Crystal, System, Theory, Remark, Result
reaction NiCl* → Ni* + Cl* on Ni-terminated δ-Ni2Si(100) (axes b < a < c) precovered with 15.3 Si per nm², cell cross-section 1.05 nm^2, r2SCAN+rVV10//rev-vdW-DF2, this method puts whole depositions too far uphill; a bond is so stretched that an adsorbate may be little more than its pieces, ΔE of reaction with adsorbates at infinite separation -0.22 eV
ferroelectric orthorhombic hafnium dioxide, "Zr_{Hf}-Ti_{Hf}, charge +1, spin 1/2, about C1 symmetry, nucleus: Hf with 7 O at 2.03 to 2.26 Å, 2.26 Å from the atom with the most spin", PBEsol on HSE06 geometries, "a lower, rearranged state exists; the electron may be partly the host's own", ∫(ρ↑ − ρ↓) dV over the atom's Voronoi cell -0.004 electrons